Calculated properties

formula  space group  case  functional  remark  result  experiment
Bi2Te3-type diindium tritelluride  R-3m, rhombohedral  2D sheet, 1 ML  LDA  -  density of electronic states g(E) within roughly 0.2 eV on either side of the Fermi level 0.488 states/eV per atom  -
A15 triniobium aluminide  Pm-3n, cubic  Ir_{Nb} defect, substitution level 1/24  GGA-PBEsol  -  energy of substitution -1.48 eV  -
PtNi4CuAl6  P4mm, tetragonal  Al_{Ni}^× defect (site 1 of 4), relative to the pure elements, supercell of 24 atoms  GGA-PBEsol  -  E_form 2.08 eV  -
Mg3RuRh2Sn3  P-62m, hexagonal  -  r²SCAN  -  a 7.540 Å; lattice parameter c 3.272 Å  -
La3YSc2O9  Cm, monoclinic  -  DSH  -  theoretical maximum gap around the Fermi energy 6.402 eV; theoretical gap between the highest occupied and lowest unoccupied levels 6.402 eV  -
ScZn2SbO6  R3  neutral Sc vacancy, 40-atom cell  BLYP  -  net spin magnetisation per cell 3 μ_B; maximum local spin moment 0.230 μ_B  -
Zr2TiS3Se3  -  sheet  HSE06  -  theoretical maximum gap around the Fermi energy 1.052 eV; theoretical gap between the highest occupied and lowest unoccupied levels 1.052 eV  -
Zr3In2Al  P4/mmm, tetragonal  -  SevenNet-0 (machine-learned potential)  -  formation enthalpy -0.40 eV per atom  -
(11-20) Ga3AlAs3Sb surface  R3m, rhombohedral  4.1-Å-thick slab  HSEsol  -  theoretical bandgap energy 2.15 eV  -
(001) Cu8Sn surface  I4/mmm, tetragonal  3.7-Å-thick slab  WC  -  density of electronic states g(E) within roughly 0.2 eV on either side of the Fermi level 0.342 states/eV per atom  -
In4Ga2P3Sb3  P1, triclinic  V_{In}^× defect (site 4 of 4), 36-atom supercell  LDA  -  density of electronic states g(E) within roughly 0.4 eV on either side of the Fermi level 0.243 states/eV per atom  -
MgHfPd2  P6_3/mmc, hexagonal  Pd_{Mg}^× defect, relative to the pure elements, supercell of 32 atoms  HSE06  doubtful: it includes the strain energy of another functional's geometry  E_form 0.05 eV  -
TbIr2Si2  I4/mmm  -  HSE06  -  theoretical bandgap energy 0.00 eV  -
KInCl3  R3, rhombohedral  Cd_{In} defect (site 1 of 2), substitution level 1/8  r²SCAN  doubtful  energy of substitution 0.88 eV  -
La2Ru2Ir2AsP3  C2  -  OFR2  doubtful: it includes the strain energy of another functional's geometry  excess enthalpy over a mechanical mixture of I-4m2 LaRuIrAs2 and I-4m2 LaRuIrP2 -1.952 meV per atom  -
Sr2Pd2In3  C2/m, monoclinic  -  r²SCAN+D3(BJ)-ATM  -  formation enthalpy -0.68 eV per atom  -
(110) KBaSb surface  F-43m, cubic  8.6-Å-thick slab  r²SCAN  -  E_vac − E_CBM 2.14 eV  -
AuAg5  P-62m, hexagonal  Zn_{Ag} defect (next to 9 Ag and 3 Au), substitution level 1/30  r²SCAN+SOC  doubtful  density of electronic states g(E) within roughly 0.4 eV on either side of the Fermi level 0.283 states/eV per atom  -
NbMoS2Se2  Pm, monoclinic  V_{S}^× defect (site 1 of 4), relative to the pure elements, supercell of 24 atoms  r²SCAN  doubtful: it includes the strain energy of another functional's geometry  E_form 3.52 eV  -
CdZnSnPbAs4  I-4, tetragonal  -  PET-MAD-S 1.6 (machine-learned potential)  -  V/N 27.5 Å³/atom  -
SrEu3Mg4Bi8  Amm2, orthorhombic  -  MACE-MPA-0 (machine-learned potential)  -  shear sound speed (polycrystalline) 1.703 km s⁻¹; Debye characteristic temperature from elastic data 177.7 K  -
HfSnS3Se  Imm2  (110) surface, 10.4 Å film  HSE06  -  mean distance to the closest neighbouring atom 2.471 Å; slab thickness between the outermost nuclei 8.859 Å; shortest nearest-neighbor distance 2.401 Å  -
epsilon-indium monoselenide  -  2D sheet, 1 ML  PBEsol+D3(BJ)  -  hole eff. mass (directional harmonic avg.) 3.881 mₑ  -
BaGe7As10P2  P-1, triclinic  -  r²SCAN  -  mean As–neighbor distance (3 nearest neighbors) 2.459 Å  -
Sn3SiO8  P2/m  -  MACE-MPA-0+D3(BJ) (machine-learned potential)  -  V/N 11.2 Å³/atom  -
La3In3Ga  P-1  neutral La vacancy (8-fold site), 28-atom cell, from the pure elements  HSE06  doubtful: it includes the strain energy of another functional's geometry  E_form 3.08 eV  -
aluminum nitride (AlN)  P4_2/mnm, tetragonal  (110) surface plane, 5.6-Å-thick slab  AM05  -  E_vac − E_CBM 4.09 eV  AlN (wurtzite, P63mc): electron affinity = 1.9 eV (298 K)
Cu5Al  P3m1, trigonal  Zn_{Al} defect (site 1 of 2), 16.7% Zn doping  r²SCAN  -  density of electronic states g(E) within roughly 0.4 eV on either side of the Fermi level 0.294 states/eV per atom  -
YFePdSi2  I-4m2  neutral Fe vacancy, 25-atom cell  HSEsol  -  density of electronic states g(E) within roughly 0.4 eV on either side of the Fermi level 0.289 states/eV per atom  -
MnNi4Ge6  I-42m  -  r²SCAN  -  V/N 15.0 Å³/atom  -
YScZr6Cu4  I4mm, tetragonal  -  HSE06  -  formation enthalpy -0.09 eV per atom  -
(110) Ga2AsBi surface  I-42d, tetragonal  19.1-Å-thick slab  HSE12s+SOC  -  theoretical E_g (direct) 0.448 eV  -